Calculated properties

According to rSCAN, a 2D form of GeBi2S2Te2 (biaxial in-plane strain ε = +1.5%) (remark: doubtful) has an E_vac − E_VBM of 5.49 eV.

According to HSE06 hybrid DFT, a sheet of H3OCl has an E_vac − E_VBM of 8.93 eV.

At the HSE06@PBE level, a 2D form of SbInSe2Te (remark: doubtful) shows an E_vac − E_VBM of 5.36 eV.

At the DFT-LDA level, a 2D form of In3SbSe6 (keeping the Bi3SbSe6 lattice) (remark: doubtful) shows an E_vac − E_VBM of 5.89 eV.

At the r2SCAN meta-GGA level, a 2D form of SnBi2Te4 shows an E_vac − E_VBM of 5.19 eV.

According to r2SCAN meta-GGA, a 2D form of MgCdI4 has an E_vac − E_VBM of 6.67 eV.

At the DFT-LDA level, a 2D form of PtS2 (platinum(IV) sulfide) shows an E_vac − E_VBM of 6.53 eV.

According to PW91, a 2D form of MoSSe (remark: doubtful) has an E_vac − E_VBM of 6.06 eV.

According to r2SCAN meta-GGA, a 2D form of Sn2S3Se (uniaxial ε = +6% along the shortest lattice translation) has an E_vac − E_VBM of 6.94 eV.

According to GGA-PBEsol, a 2D form of W2S3Se (biaxial in-plane strain ε = +4%) (remark: doubtful) has an E_vac − E_VBM of 5.62 eV.

According to GGA-PBE, a sheet of AlNbAs2Br2 (remark: doubtful) has an E_vac − E_VBM of 5.45 eV.

According to revTPSS, a 2D form of ZrPtSe2Te2 (biaxial in-plane strain ε = +1.5%) (remark: doubtful) has an E_vac − E_VBM of 4.99 eV.

According to HSE06@PBE, a sheet of SnBiSbTe4 (+3% uniaxial strain in its plane, at right angles to a shortest lattice vector) has an E_vac − E_VBM of 5.30 eV.

At the DFT-LDA level, a sheet of PbTe (on the lattice of SnTe) shows an E_vac − E_VBM of 4.46 eV.

At the GGA-PBE level, a 2D form of SnGeSe4 shows an E_vac − E_VBM of 5.81 eV.

According to GGA-PBE, a 2D form of Pb2SSe (biaxial in-plane strain ε = +0.5%) (remark: doubtful) has an E_vac − E_VBM of 4.48 eV.

According to WC, a 2D form of GeBiSbTe4 (uniaxial ε = +3% along the shortest lattice translation) (remark: doubtful) has an E_vac − E_VBM of 5.18 eV.

According to LAK, a sheet of BiOI (+3% uniaxial strain along a shortest lattice vector) has an E_vac − E_VBM of 6.46 eV.

At the HSE06@PBE level, a sheet of HgZnCl4 shows an E_vac − E_VBM of 8.37 eV.

At the GGA-PBE level, a 2D form of Sc2Se2Te shows an E_vac − E_VBM of 5.63 eV.

At the r2SCAN meta-GGA level, a 2D form of Mo2SSe3 (uniaxial ε = +1% along the shortest lattice translation) (remark: doubtful) shows an E_vac − E_VBM of 5.53 eV.

According to DFT-LDA, a sheet of SnI2 has an E_vac − E_VBM of 6.25 eV.

At the GGA-PBEsol level, a 2D form of Sb2Te3 (antimony tritelluride) (biaxial in-plane strain ε = +6%) shows an E_vac − E_VBM of 5.31 eV.

At the r2SCAN meta-GGA level, a 2D form of VMoO5 (vanadyl molybdate) (uniaxial ΔL/L_0 = -2% along the in-plane direction orthogonal to a shortest lattice vector) shows an E_vac − E_VBM of 6.31 eV.

According to revPBE, a sheet of InI has an E_vac − E_VBM of 4.98 eV.

According to HSE06@PBE, a sheet of InGaSe2 (+1.6% uniaxial strain along a shortest lattice vector) (remark: doubtful) has an E_vac − E_VBM of 6.29 eV.

According to PW91, a 2D form of InGaS2 (biaxial in-plane strain ε = +3%) (remark: doubtful) has an E_vac − E_VBM of 6.21 eV.

At the GGA-PBEsol level, a sheet of AsP (-1.5% biaxial strain in its plane) shows an E_vac − E_VBM of 4.34 eV.

According to revPBE, a 2D form of MoO3 (molybdic oxide) (biaxial in-plane strain ε = -1.6%) has an E_vac − E_VBM of 8.33 eV.

At the GGA-PBE level, a 2D form of MoS2 (molybdenum(IV) sulfide) shows an E_vac − E_VBM of 5.94 eV.

According to DFT-LDA, a 2D form of MgSn2O3 (uniaxial ε = +2% along the shortest lattice translation) has an E_vac − E_VBM of 5.12 eV.

At the PW91 level, a 2D form of Ga2Te2ClI (biaxial in-plane strain ε = +3%) (remark: doubtful) shows an E_vac − E_VBM of 5.98 eV.